Simulation summary

When RbSrSb(100) surface (P4/nmm, tetragonal) (8.4 Å thin film) is calculated with TM, the ionization potential is 3.27 eV.

We ran SCAN+rVV10 on In2SnMoO8(010) surface (Cmmm, orthorhombic) (10.4 Å thin film) and found that its ionization potential is 7.26 eV.

When an isolated sheet of In3Ga3Se4Te2 (Cm, monoclinic) (layer count 2) is calculated with HSE06@PBE (remark: doubtful), the ionization potential is 5.61 eV.

When BaTeI(010) surface (Immm, orthorhombic) (9.7 Å thin film) is calculated with HSE, the ionization potential is 5.18 eV.

We ran HSE on the (010) surface of GaNbO4 (Pnc2) (7.0 Å film) and found that its ionization potential is 10.06 eV.

We ran PBEsol+SOC on the (010) surface of InAl2AsSb2 (Imm2) (19.4 Å film) and found that its ionization potential is 4.78 eV.

When the (110) surface of K2NaCrF6 (Fm-3m) (11.7 Å film) is calculated with HSE, the ionization potential is 6.94 eV.

We ran r2SCAN+D3(BJ)-ATM on the (010) surface of Cd5S3SeTe (Imm2) (8.5 Å film) and found that its ionization potential is 5.52 eV.

We ran r²SCAN on the (010) surface of Ga3NPSb (Cm) (3.7 Å film) and found that its ionization potential is 5.57 eV.

When the (100) surface of Cu2O (Cmcm) (3.7 Å film) is calculated with r²SCAN, the ionization potential is 5.32 eV. Measurements on Cu2O (Pn-3m) find an ionisation energy of 5.4 eV.

We ran r²SCAN on orthorhombic-I zirconium(IV) oxide(010) surface (5.0 Å thin film) and found that its ionization potential is 7.46 eV.

When ordered In0.2Ga0.8As0.2Sb0.8(11-20) surface (R3m, rhombohedral) (6.5 Å thin film) is calculated with BEEF-vdW, the ionization potential is 4.93 eV.